Q: What does PBEsol give for monoclinic Ga₂Ge₃InLa₃Y₃ [C2, monoclinic]?
A: The bulk elastic modulus is 68 GPa.